Calculated properties

When Ni7Ag (space group Fm-3m) is calculated with r²SCAN+rVV10, the magnetic moment is 0.61 μB per atom.
We ran HSE on MnPd3Ni12 (space group P4/mmm) and found that its magnetic moment is 0.98 μB per atom.
When Ta2VO6 (space group P42/mnm) is calculated with mBEEF (remark: not the ground state), the magnetic moment is 0.33 μB per atom.
We ran GGA-PBEsol on MgRuCo2C (space group P4/mmm) and found that its magnetic moment is 0.36 μB per atom.
We ran HSE on GdNbS4 (space group C2/c) and found that its magnetic moment is 1.17 μB per atom.
When UIr3B2 (space group P6/mmm) (uniaxial strain ∥ [0001]: +1%) is calculated with r²SCAN, the magnetic moment is 0.34 μB per atom.
When CuCrSnSe4 (space group Imma) is calculated with r²SCAN, the magnetic moment is 0.43 μB per atom.
We ran PBEsol+SOC on Ni3In2 (space group P-3m1) (same cell size and shape as Au3In2) and found that its magnetic moment is 0.14 μB per atom.
When YbFe2O4 (space group R-3m) is calculated with r²SCAN (remark: 4f moments left out), the magnetic moment is 1.42 μB per atom.
When Ni2Cu (space group P-3m1) (+1.5% biaxial strain in the (0001) plane) is calculated with AM05, the magnetic moment is 0.29 μB per atom.
When CrSn3 (space group I4/mmm) is calculated with r²SCAN, the magnetic moment is 1.05 μB per atom.
When C16H28CuN2O2 (space group C2/c) (-1.5% biaxial strain in the (100) plane) is calculated with HSE06+D3, the magnetic moment is 0.02 μB per atom.
When Sr2YFeO6 (space group Fm-3m) is calculated with PBEsol+U, the magnetic moment is 0.30 μB per atom.
When Ag2Cr3TaS8 (space group R-3m) (parallel spin configuration) is calculated with DFT-LDA, the magnetic moment is 0.62 μB per atom.
When CoSnBiSb (space group Pm) is calculated with GGA-PBEsol, the magnetic moment is 0.29 μB per atom.
We ran HSEsol on MgMn2SeTe2 (space group Immm) (remark: not the ground state) and found that its magnetic moment is 1.67 μB per atom.
We ran LC-ωPBE on GdCdAsO (space group P4/nmm) (same cell size and shape as GdZnAsO) and found that its magnetic moment is 1.75 μB per atom.
We ran HSE on LaFeO3 (space group Imma) (+1.6% biaxial strain in the (001) plane, other dimensions held) and found that its magnetic moment is 1.00 μB per atom. Measurements on unstrained LaFeO3 (orthorhombic perovskite, Pnma) find a saturation moment per atom of 0.0088 μB (single crystal, in a saturating field, weak ferromagnetic moment of canted antiferromagnet).
When Pt5NiAg4 (space group P4/mmm) is calculated with GGA-PBEsol, the magnetic moment is 0.14 μB per atom.
We ran WC on PuZn2 (space group P6/mmm) and found that its magnetic moment is 1.80 μB per atom.
When a sheet of UNI is calculated with r²SCAN, the magnetic moment is 0.67 μB per atom.
When OsF6 (space group R-3) is calculated with SCAN+rVV10, the magnetic moment is 0.29 μB per atom.
When Fe14AlGe (space group Cmmm) is calculated with HSE, the magnetic moment is 2.49 μB per atom.
We ran AM05 on Mo2CrN (space group P63/mmc) and found that its magnetic moment is 0.30 μB per atom.